At the r2SCAN level, MnGa2 in P4/mmm shows a mean onsite force constant of the manganese atoms of 186 N/m and a mean onsite force constant of the gallium atoms of 108 N/m. At the r2SCAN level, Mg2PdO4 in Imma (at 600 K) shows a frequency ω at which the normalized cumulative κ_L reaches 50% of 89 cm⁻¹ and a frequency ω at which the normalized cumulative κ_L reaches 90% of 218 cm⁻¹. At the HSE06 + spin-orbit coupling level, holes in Ba2TiS4 in Pnma shows a (S²σ/τ)_max at T = 300 K of 13 ×10¹⁰ W/(m K² s), a (S²σ/τ)_max at T = 600 K of 27 ×10¹⁰ W/(m K² s) and a (S²σ/τ)_max at T = 900 K of 32 ×10¹⁰ W/(m K² s). According to r2SCAN + spin-orbit coupling, W2MoSe4S2 in P3m1 (remark: The undoped crystal's own electrons and holes change the coefficient by 10 μV/K or more up to 10¹⁸ per cm³ at 600 K and up to 10¹⁹ at 900 K, and the second set's often at heavier doping and lower temperature too. Those values, of which some even have their sign reversed, hang on the gap, and on giving electrons and holes the same relaxation time. r2SCAN usually makes a gap too narrow. HSE06 gives these bands a gap of 0.84 eV) has an intrinsic carrier density at 300 K of 1.2e+14 cm⁻³, an intrinsic carrier density at 600 K of 1.3e+17 cm⁻³ and an intrinsic carrier density at 900 K of 1.8e+18 cm⁻³.